Computed values

crystal; case; functional; energy relative to the unstrained cell [meV/atom]; mean in-plane stress, positive in tension [N/m]
Hf2TiS6; 2D slab, biaxially strained in plane by -0.75%; DFT-PBEsol; 1.540; -0.772